DFT results

Within r²SCAN+rVV10, the cubic GeTe(100)/phase III KNO3(11-20) interface is found to have a work of separation (WoS) of 0.243 J/m², a closest atomic contact across the interface of 2.85 Å and an interface dipole Δ of 0.258 eV.